Computed values

Calculations on AlN (biaxial ε<sub>∥</sub> = +4.5%, (0001) plane) with DFT-r2SCAN yield an electron effective mass of 0.29 m_0. Calculations on cubic BAs (biaxial ε<sub>∥</sub> = -1.6%, (111) plane) with DFT-PBEsol yield an electron effective mass of 0.29 m_0. With DFT-PBEsol, we obtain for In<sub>2</sub>AlN<sub>3</sub> (I-4m2, No. 119) an electron effective mass of 0.08 m_0. With DFT-PBEsol, we obtain for ScYN<sub>2</sub> (R3m, No. 160) an electron effective mass of 0.90 m_0. Calculations on hexagonal Y<sub>2</sub>O<sub>3</sub> (P-3m1, No. 164) with DFT-PBE yield an electron effective mass of 0.79 m_0. With PBE+D3(BJ), we obtain for K3Sb (P63/mmc) an electron effective mass of 0.12 m_0. Calculations on BeTe (F-43m, No. 216) with DFT-PBEsol yield an electron effective mass of 0.34 m_0. Calculations on InAlN<sub>2</sub> (R3m, No. 160) (biaxial ε<sub>∥</sub> = +0.8%, (0001) plane) with DFT-PBEsol yield an electron effective mass of 0.13 m_0. Calculations on SrGaSiH (P3m1) with DFT-PBE yield an electron effective mass of 0.27 m_0. Calculations on cubic perovskite CsCdF3 (Pm-3m) with DFT-PBEsol yield an electron effective mass of 0.40 m_0. With DFT-PBEsol, we obtain for GaAlN<sub>2</sub> (P3m1, No. 156) an electron effective mass of 0.23 m_0. Calculations on cubic double perovskite Ba<sub>2</sub>MgWO<sub>6</sub> with DFT-PBEsol yield an electron effective mass of 1.06 m_0. With LAK, we obtain for CdTe (under 1.5 GPa) an electron effective mass of 0.10 m_0. Experiment gives CdTe (zincblende, F-43m) at ambient pressure an electron mass of 0.11 m_e (300 K). With GFN1-xTB (tight binding), we obtain for Cu<sub>4</sub>Br<sub>3</sub>Cl (P-43m, No. 215) an electron effective mass of 0.34 m_0. With DFT-PBEsol, we obtain for antiperovskite K<sub>3</sub>AuO (biaxial ε<sub>∥</sub> = -1.5%, (001) plane) (remark: doubtful) an electron effective mass of 0.33 m_0. With DFT-PBE, we obtain for CaMg2As2 (P-3m1) an electron effective mass of 0.37 m_0.